{"compound": "α-cristobalite SiO2(101) with 4.9 single silanols per nm²", "system": "C atom (in C12H31MoN4; bonded to N and 3 C; C-N 1.44 Å, C-C 1.54 Å) of the adsorbed product of the step O-H* + Mo(NtBu)2(NMe2)2 → O-Mo(NtBu)(NHtBu)(NMe2)2*, coverage 0.61 per nm²", "method": "r2SCAN on r2SCAN+rVV10 geometries", "remark": "the product may have lower forms", "Bader charge on C in the ground state [e]": 0.43, "final-state Bader charge of C, including the core-hole charge [e]": -0.67, "ΔN_Bader of the adsorbate (core-hole state minus ground state, overestimates charge transfer)": 0.13}
{"compound": "hydroxylated (-111) face of monoclinic-phase HfO2 bearing 2.3 terminal and 2.3 bridging OH groups per square nanometer", "system": "C atom (bonded to H and 2 C; one of 5 alike) of intact adsorbed SiPh(OMe)3, coverage 0.76 × 10¹⁴ cm⁻²", "method": "r2SCAN on r2SCAN+rVV10 geometries", "Bader charge on C in the ground state [e]": -0.09, "final-state Bader charge of C, including the core-hole charge [e]": -1.24, "ΔN_Bader of the adsorbate (core-hole state minus ground state, overestimates charge transfer)": 0.10, "spread of the C 1s initial-state shifts across like atoms (highest minus lowest) [eV]": 0.17}
{"compound": "O(2×2)/Ru(0001) surface with hcp-site O at 1/4 ML coverage", "system": "C atom (bonded to N and 2 C; 2.8 Å above the adsorbate-free surface's top heavy atom) of intact adsorbed benzotriazole, coverage 0.99 × 10¹⁴ cm⁻²", "method": "r2SCAN on r2SCAN+rVV10 geometries", "Bader charge on C in the ground state [e]": 0.37, "final-state Bader charge of C, including the core-hole charge [e]": -0.81, "ΔN_Bader of the adsorbate (core-hole state minus ground state, overestimates charge transfer)": 0.82}